Calculated properties

MoWIrCu (space group F222) by optB88-vdW => density of electronic states g(E) within roughly 0.4 eV on either side of the Fermi level 0.964 states/eV per atom
La3SbBiAs (space group C2/c), at p = 1.5 GPa by optB88-vdW => density of electronic states g(E) within roughly 0.4 eV on either side of the Fermi level 0.194 states/eV per atom
Ca6AgAuIn4 (space group I4/mmm) by HSE06 => density of electronic states g(E) within roughly 0.4 eV on either side of the Fermi level 0.439 states/eV per atom, energy relative to the composition-weighted average of Ca3AgIn2 and Ca3AuIn2 in their P4/mmm forms 0.461 meV per atom
In4N3Sb (space group Pmm2) by SCAN => density of electronic states g(E) within roughly 0.4 eV on either side of the Fermi level 0.162 states/eV per atom
Y6AlGaSe4 (space group C2/m), (001) plane strained biaxially by +0.5% by r2SCAN => density of electronic states g(E) within roughly 0.4 eV on either side of the Fermi level 0.242 states/eV per atom, E(ε) − E(0) 0.466 meV per atom, half-trace of the in-plane stress tensor (compression negative) 0.569 GPa
BaMgAl3 (space group F222) by HSE06 => density of electronic states g(E) within roughly 0.4 eV on either side of the Fermi level 0.291 states/eV per atom
SmNi2P2 (space group Fmmm) by HSE03 => density of electronic states g(E) within roughly 0.4 eV on either side of the Fermi level 0.365 states/eV per atom, largest on-site spin moment 5.149 μB
Ca4Au4BiSb3 (space group P-43m), in the Sr4Au4BiSb3 lattice by r2SCAN => density of electronic states g(E) within roughly 0.4 eV on either side of the Fermi level 0.099 states/eV per atom
Mn4Zn3GaSi4 (space group Amm2), on the lattice of Mn4Zn3GaGe4 by r2SCAN => density of electronic states g(E) within roughly 0.4 eV on either side of the Fermi level 0.447 states/eV per atom, spin polarization around the Fermi energy -15.71 %, largest on-site spin moment 2.648 μB
HfTiGeSi3 (space group C2) by rev-vdW-DF2 => density of electronic states g(E) within roughly 0.4 eV on either side of the Fermi level 0.352 states/eV per atom
FeIr3 (space group P4/mmm) by LDA => density of electronic states g(E) within roughly 0.4 eV on either side of the Fermi level 1.149 states/eV per atom, largest on-site spin moment 1.660 μB
Co2NiSi3P6 (space group C2), (010) plane strained biaxially by +2.4% by LDA => density of electronic states g(E) within roughly 0.4 eV on either side of the Fermi level 0.475 states/eV per atom, E(ε) − E(0) 8.100 meV per atom, half-trace of the in-plane stress tensor (compression negative) 3.459 GPa
LuScIn4S8 (space group C2/m), (010) plane strained biaxially by -1% by HSE06 => density of electronic states g(E) within roughly 0.4 eV on either side of the Fermi level 0.336 states/eV per atom, E(ε) − E(0) 1.026 meV per atom, half-trace of the in-plane stress tensor (compression negative) -0.745 GPa
Pd2SO (space group Fmmm) by r2SCAN+rVV10 => density of electronic states g(E) within roughly 0.4 eV on either side of the Fermi level 0.246 states/eV per atom
Fe8Ga2AlZn (space group P-1) by PBEsol+SOC => density of electronic states g(E) within roughly 0.4 eV on either side of the Fermi level 0.533 states/eV per atom, largest on-site spin moment 2.309 μB, highest atom-resolved orbital moment mL in absolute value 0.053 μB
Fe6Al3VSi2 (space group Cmmm) by HSE06 => density of electronic states g(E) within roughly 0.4 eV on either side of the Fermi level 0.294 states/eV per atom, VRH shear modulus G 163.0 GPa, E_VRH 399.2 GPa, ω_max(Γ) of the simulation cell 438.1 cm^-1, energy relative to the composition-weighted average of Fe2AlSi and Fe2AlV in their P4/mmm forms -45.13 meV per atom, Poisson's ratio (Voigt–Reuss–Hill average) 0.225
Y3ScS4 (space group Pm-3m) by mBEEF => density of electronic states g(E) within roughly 0.4 eV on either side of the Fermi level 0.489 states/eV per atom, energy relative to the composition-weighted average of ScS and YS in their Fm-3m forms 21.91 meV per atom
Sn7C (space group P-43m) by HSE06 => density of electronic states g(E) within roughly 0.4 eV on either side of the Fermi level 0.239 states/eV per atom
LaCo2Ga5 (space group Immm) by HSE06 => density of electronic states g(E) within roughly 0.4 eV on either side of the Fermi level 0.395 states/eV per atom
Ti3Co2Cu (space group P4/mmm) by LDA => density of electronic states g(E) within roughly 0.4 eV on either side of the Fermi level 1.263 states/eV per atom, largest on-site spin moment 0.000 μB
Hf2SSeTe2 (space group P3m1) by LDA+SOC => density of electronic states g(E) within roughly 0.4 eV on either side of the Fermi level 0.300 states/eV per atom
ScIr3B2 (space group P6/mmm) by HSE06 => density of electronic states g(E) within roughly 0.4 eV on either side of the Fermi level 0.172 states/eV per atom
Sr2CdAgIn2 (space group Cm) by r2SCAN+SOC => density of electronic states g(E) within roughly 0.4 eV on either side of the Fermi level 0.397 states/eV per atom, energy relative to the composition-weighted average of SrAgIn and SrCdIn in their Imm2 forms -5.665 meV per atom
BaZn2AlSn (space group Fmm2) by optB88-vdW => density of electronic states g(E) within roughly 0.4 eV on either side of the Fermi level 0.348 states/eV per atom
MgZn2Ge3As6 (space group C2), on the lattice of Zn2CdGe3As6 by r2SCAN+SOC => density of electronic states g(E) within roughly 0.4 eV on either side of the Fermi level 0.090 states/eV per atom
La6SbAs2Te3 (space group C2/m) by LDA => density of electronic states g(E) within roughly 0.4 eV on either side of the Fermi level 0.488 states/eV per atom
Cu2AgNi3O6 (space group C2/m) by PBEsol => density of electronic states g(E) within roughly 0.4 eV on either side of the Fermi level 0.455 states/eV per atom, spin polarization around the Fermi energy 42.74 %, ω_max(Γ) of the simulation cell 486.2 cm^-1, largest on-site spin moment 1.241 μB
MnPdNi2 (space group C2/m) by r2SCAN+rVV10 => density of electronic states g(E) within roughly 0.4 eV on either side of the Fermi level 0.626 states/eV per atom, spin polarization around the Fermi energy -41.68 %, largest on-site spin moment 3.840 μB
TiW5Al2C4 (space group P3m1) by mBEEF => density of electronic states g(E) within roughly 0.4 eV on either side of the Fermi level 0.587 states/eV per atom
Zr4Al5B3 (space group P-6m2) by LDA => density of electronic states g(E) within roughly 0.4 eV on either side of the Fermi level 0.175 states/eV per atom
TiVPd8 (space group P4/m) by HSE06 => density of electronic states g(E) within roughly 0.4 eV on either side of the Fermi level 0.484 states/eV per atom, spin polarization around the Fermi energy 24.40 %, largest on-site spin moment 2.318 μB, energy relative to the composition-weighted average of TiPd4 and VPd4 in their I4/m forms -76.00 meV per atom
VRhIn (space group P4/nmm) by optPBE-vdW (remark: doubtful) => density of electronic states g(E) within roughly 0.4 eV on either side of the Fermi level 0.816 states/eV per atom